Calculated properties

With r²SCAN, we obtain for ScNi₁₂B₆ (space group Cmc2₁) a shear modulus of elasticity of 90 GPa and a Young modulus of 236 GPa.

Calculations on Zr4Re3 (space group P6/mmm) with r²SCAN yield a mass density of 11.44 g/cc, a decomposition energy ΔEd (compound minus competing phases) of 11 meV atom⁻¹, a cohesion energy of 6.78 eV per atom and a density of states at the Fermi energy of 0.74 per eV per atom.